Task: estimate the G0W0@ωB97X-D3(BJ)//ωB97X-D3(BJ) result for gaseous ZnEt(NiPr2) (name: (diisopropylamido)(ethyl)zinc) (remark: not checked against measurements).
Answer: binding energy of occupied level 26 (counted from the highest, with levels of like energy grouped) 24.8 eV and binding energy of occupied level 27 (counted from the highest, with levels of like energy grouped) 27.1 eV